Computed values

compound	method	remark	valence-band offset (film minus the substrate) [eV]	conduction-band offset (film minus the substrate) [eV]	expt.
tetragonal YPO4(100) deposited on zircon-type YVO4(100)	r²SCAN+rVV10 with HSE06 band edges	-	0.0132	3.43	-
R-3m Bi2GeTe4(0001) on I4/mmm RbAgO(110)	r²SCAN+rVV10 with HSE06 band edges	-	0.0398	-2.50	-
R-3m MgAl2Se4(0001) on R-3m RbLaO2(0001)	r²SCAN+rVV10 with HSE06 band edges	-	-1.51	-4.29	-
cubic NaF(100) deposited on hexagonal MgTe(10-10)	r²SCAN+rVV10 with HSE06 band edges	-	-4.98	0.741	-
tetragonal Cu2CdGeSe4(001) deposited on cubic AlAs(110), lattice match 2	r²SCAN+rVV10 with HSE06 band edges	-	0.632	-0.520	-
monoclinic Nb2O5(100) deposited on α-BiTaO4(010)	r²SCAN+rVV10 with HSE06 band edges	-	-0.602	-0.709	-
Pnma SrCaGe(100) on Fm-3m PbS(100)	r²SCAN+rVV10 with HSE06 band edges	-	0.636	1.05	-
pyrochlore Lu2Sn2O7(110) deposited on cubic BaSnO3(110)	r²SCAN+rVV10 with HSE06 band edges	-	-0.272	1.60	-
hexagonal MoS2(0001) deposited on hexagonal WSe2(0001), lattice match 2	r²SCAN+rVV10 with HSE06 band edges	-	-0.629	-0.598	the interface of WSe2 with MoS2: valence band offset = 0.83 eV (WSe2's edge is the higher, stacked monolayer heterobilayer), conduction band offset = 0.76 eV (in size, atomically thin van der Waals heterostructure, micro-beam XPS and STM/STS)
F-43m ZnTe(110) on Fm-3m Na2Se(110), fit 2	r²SCAN+rVV10 with HSE06 band edges	-	0.976	0.0628	-
orthorhombic AlInN2(110) [wurtzite (10-10)] deposited on wurtz-stannite AgCd2GaS4(110)	r²SCAN+rVV10 with HSE06 band edges	-	-0.320	-0.0309	-
cubic MgAl2O4(111) deposited on monoclinic ScAl3N4(010) [wurtzite (11-20)]	r²SCAN+rVV10 with HSE06 band edges	-	-0.935	1.29	-
trigonal Ho2O2Se(0001) deposited on hexagonal MoS2(0001)	r²SCAN+rVV10 with HSE06 band edges	4f levels left out	0.732	2.25	-
cubic KMnF3(111) deposited on hexagonal ZnO(11-20)	r²SCAN+rVV10 with HSE06 band edges	-	0.166	2.72	-
monoclinic Nb2O5(100) deposited on rhombohedral Sr3P2O8(0001)	r²SCAN+rVV10 with HSE06 band edges	-	-2.81	-6.24	-
tetragonal MgF2(100) deposited on c-BN(110)	r²SCAN+rVV10 with HSE06 band edges	-	-5.41	-1.57	-